| crystal | space group | case | functional | remark | result |
|---|---|---|---|---|---|
| gas-phase reaction Ti(OiPr)4 → Ti(OH)(OiPr)3 + propene | - | - | transition-state theory on ωB97M-V//PBE0-D3(BJ) | not checked against measurements | log10 of the high-pressure-limit rate constant in s⁻¹ at 200 °C -13.5; log10 of the high-pressure-limit rate constant in s⁻¹ at 300 °C -8.6; log10 of the high-pressure-limit rate constant in s⁻¹ at 400 °C -5.2 |
| V_O near the SiO2/4H-SiC(1-100) interface | - | 2-coordinated site (all Si) in amorphous SiO2, 2.6 Å away from interface 2 | hybrid DFT (HSE06) | one site in one model | total spin magnetization in charge state +1 1 μ_B; d(Si–Si), shortest across the vacancy in the +1 charge state 3.03 Å; largest atomic Hirshfeld spin population, on Si, charge state +1 0.30 μ_B |
| BN | F-43m | Y on B's site, neutral, 1e20 defects/cm³ | r²SCAN + T-matrix and Boltzmann transport | this method missed its lab check | lattice thermal conductivity κ_L at 300 K for a boundary mean free path of 20 nm 53.4 W/m-K; lattice thermal conductivity κ_L at 300 K for a boundary mean free path of 100 nm 122 W/m-K; lattice thermal conductivity κ_L at 300 K for a boundary mean free path of 1000 nm 191 W/m-K |
| H3PO4-facilitated splitting of the B(OH)F-OSi(OH)3 cluster (borosilicate glass model) at its B-O linkage by a water molecule in aqueous medium | - | 1 M etchant, 3 more waters treated explicitly, associative channel | LC-ωPBE-D3(BJ)/SMD//B3LYP-D4 | this method missed its lab check | G(reactant complex) − G(separated reactants) at 25 °C 10.5 kJ mol⁻¹; G_rel of the 1st TS (forming B–O bond, 25 °C, zero at separated reactants) 29.7 kJ mol⁻¹; free energy of intermediate 1 (adduct) at 25 °C with respect to the separated reactants -6.0 kJ mol⁻¹; Gibbs free energy of the second intermediate (adduct) relative to the separated reactants at 25 °C 10.3 kJ mol⁻¹; ΔG(TS3, B–O cleavage + H transfer) vs. separated reactants at 25 °C 49.1 kJ mol⁻¹; ΔG of the product complex vs. separated reactants (25 °C) 21.0 kJ mol⁻¹ |
| reaction CuI* + Zn* → ZnI* + Cu* on Cu(111) | - | - | rev-vdW-DF2 | this method puts whole depositions too far uphill | reaction energy relative to isolated adsorbed species, without coadsorbate interactions 0.22 eV |
| a-In-Zn-O (In:Zn = 1:1) containing an H_i defect | - | in charge state -1, bonded as H–O(Zn)(In)2 with O–Zn 2.01 Å and O–In 2.15, 2.23 Å, next O 1.6 Å from H | DFT (r2SCAN) | a learned potential made the glass; this method's wavenumbers just missed their lab check | ω(O-H), harmonic stretch 2998 cm-1; O–H bond length 0.997 Å; H Bader charge 0.61 e |
| process SbClBr2(g) + e⁻ → SbBr2(g) + Cl⁺(g) + 2e⁻ | - | - | r²SCAN-D4//ωB97X-D3(BJ) | not checked against measurements | E_th (thermochemical, 0 K) 16.34 eV |
| GeCl(OH)3 → Ge(OH)3 + Cl (gas phase) | - | - | B2GP-PLYP-D3(BJ)//ωB97X-D3(BJ) | not checked against measurements | bond dissociation energy (BDE) at 0 K 4.09 eV |
| Si–N bond cleavage in Si(CH2SiH3)(OH)2-NHSiH3 (a cluster model of SiCN) by F⁻ in aqueous solution | - | 1 M etchant, 3 more waters treated explicitly, associative channel | ωB97M-V/SMD//B3LYP-D4 | this method missed its lab check; in ωB97M-V/SMD it lies below a neighboring minimum, so is no barrier from that side | ΔG(TS3, Si–N cleavage + H transfer) vs. separated reactants at 25 °C 62.0 kJ mol⁻¹ |
| bare Ru(0001) | - | reaction [C4H10O3P]H* + Hf(MeCp)2Me(OMe) → [C4H10O3P]Hf(MeCp)2(OMe)* + CH4 (Hf(MeCp)2Me(OMe) = methoxo(methyl)bis(methylcyclopentadienyl)hafnium) at a full inhibitor layer of butylphosphonic acid (bound by BuPO3H2 → PC4H10O3* + ½ H2; 5.7 per nm²), 1.57 nm² cell | rev-vdW-DF2//r²SCAN+rVV10 | not checked against measurements; from a constrained structure, not a true saddle; its electronic state is in doubt; the reference layer relaxed to a lower form | TS energy relative to separated reactants 6.39 eV; ΔE‡ (from the adsorbed state) 6.98 eV |
| Mo(PF3)2* fragmentation step giving Mo(PF3)* + PF3* on an Mo(110) slab | - | - | rev-vdW-DF2 | this method puts whole depositions too far uphill | reaction energy relative to isolated adsorbed species, without coadsorbate interactions 0.39 eV |
| GaN (space group P6_3mc) doped with 6.1×10²⁰ cm⁻³ of Sn replacing 1.39% of the Ga atoms | - | neutral dopants in a periodic supercell, undoped r2SCAN lattice parameters, without SOC | LAK on r²SCAN geometries | not checked against measurements | host-core-aligned shift of the valence band maximum (VBM) with doping -0.027 eV; unfolded spectral weight of the valence band maximum 99 %; Sn character of the VBM 0.1 %; ΔE_C on doping (host-core aligned) -0.101 eV; spectral weight retained by the conduction band edge 97 %; Sn contribution to the conduction band minimum 2.4 % |